Calculated properties

WMo<sub>2</sub>TaO<sub>8</sub> (space group No. 10) was studied in WC, where its electronic density of states near the Fermi level (within about 0.4 eV) equals 0.431 states/eV per atom.

Within DFT (r2SCAN), Ni<sub>5</sub>CuSb<sub>2</sub> (space group No. 160) (ordered, space group R3m, 25% unlike pairs) is found to have an electronic density of states near the Fermi level (within about 0.4 eV) of 0.741 states/eV per atom and an energy measured from that of the R-3m ordering with an unlike-pair fraction of 100% of 98.82 meV per atom.

TaVAl<sub>6</sub> (space group No. 65) was studied in DFT (r2SCAN), where its electronic density of states near the Fermi level (within about 0.4 eV) equals 0.198 states/eV per atom and its energy relative to the ordered P4/mmm structure equals 1.195 meV per atom.

Nb<sub>3</sub>MoSe<sub>2</sub>Te<sub>6</sub> (space group No. 156) (-1% axial strain in the [1-100] direction) was studied in DFT (LDA), where its electronic density of states near the Fermi level (within about 0.4 eV) equals 0.680 states/eV per atom.

Within DFT (r2SCAN), C<sub>14</sub>H<sub>10</sub>N<sub>4</sub>S<sub>4</sub> (space group No. 12) (-3.6% axial strain in the [001] direction) is found to have an electronic density of states near the Fermi level (within about 0.4 eV) of 0.169 states/eV per atom.

Sn<sub>5</sub>Se<sub>5</sub>S (space group No. 8) was studied in SOGGA, where its electronic density of states near the Fermi level (within about 0.4 eV) equals 0.383 states/eV per atom.

Within vdW-DF-cx, VAu (space group No. 123) is found to have an electronic density of states near the Fermi level (within about 0.4 eV) of 1.220 states/eV per atom and a max. atomic spin moment m<sub>s</sub> of 1.262 μ_B.

TiNb2Ru4Al (space group R-3m) (R-3m order with 100% unlike pairs) was studied in DFT (PBEsol), where its electronic density of states near the Fermi level (within about 0.4 eV) equals 0.561 states/eV per atom.

Within DFT (r2SCAN), Nb<sub>4</sub>Mo<sub>8</sub>IrRh<sub>3</sub> (space group No. 8) is found to have an electronic density of states near the Fermi level (within about 0.4 eV) of 1.028 states/eV per atom.

BaSrRu<sub>2</sub>Rh<sub>4</sub>In<sub>8</sub> (space group No. 10) was studied in DFT (PBEsol), where its electronic density of states near the Fermi level (within about 0.4 eV) equals 0.598 states/eV per atom, its shear modulus (VRH average) equals 43.29 GPa, its VRH-averaged elastic modulus E equals 109.2 GPa, its Voigt-Reuss-Hill Poisson ratio ν<sub>VRH</sub> equals 0.261, its longitudinal sound velocity v<sub>l</sub> (polycrystalline) equals 3.966 km s⁻¹ and its polycrystalline transverse sound velocity equals 2.255 km s⁻¹.

Within DFT (r2SCAN), U2CoS5 (space group C2/c) (+4.5% biaxial strain in the (001) plane, other dimensions held) is found to have an electronic density of states near the Fermi level (within about 0.4 eV) of 0.521 states/eV per atom, a spin polarization around the Fermi energy of 87.34 % and a max. atomic spin moment m<sub>s</sub> of 1.967 μ_B.

orthorhombic MnCoSi ((001) plane strained biaxially by +3%, remaining dimensions unchanged) was studied in DFT (r2SCAN), where its electronic density of states near the Fermi level (within about 0.4 eV) equals 0.298 states/eV per atom, its spin polarization around the Fermi energy equals -0.55 % and its max. atomic spin moment m<sub>s</sub> equals 3.557 μ_B. Experimentally, unstrained MnCoSi (TiNiSi type, Pnma) has an ordered moment of 3 μB (for Mn, approximate).

Within hybrid DFT (HSE06), TaNb<sub>3</sub>As<sub>4</sub>Se<sub>4</sub> (space group No. 5) (5 GPa) is found to have an electronic density of states near the Fermi level (within about 0.4 eV) of 0.397 states/eV per atom.

Within DFT (r2SCAN), Zr<sub>2</sub>TiCo<sub>2</sub>Si<sub>3</sub> (space group No. 36) ((001) plane strained biaxially by +2%, remaining dimensions unchanged) is found to have an electronic density of states near the Fermi level (within about 0.4 eV) of 0.755 states/eV per atom, a total energy per atom referenced to zero strain of 14.67 meV per atom and an average in-plane stress (tensile positive) of 7.564 GPa.

Within DFT (PBEsol), Ba<sub>2</sub>IrScO<sub>6</sub> (space group No. 139) is found to have an electronic density of states near the Fermi level (within about 0.4 eV) of 0.556 states/eV per atom and a max. atomic spin moment m<sub>s</sub> of 0.000 μ_B.

Ni2Au3CuSn6 (space group P-31m) (+0.5% biaxial strain in the (0001) plane) was studied in DFT (PBEsol) (remark: doubtful: the average over energy may be far from the value at the Fermi level itself, and can even change the other way), where its electronic density of states near the Fermi level (within about 0.4 eV) equals 0.406 states/eV per atom.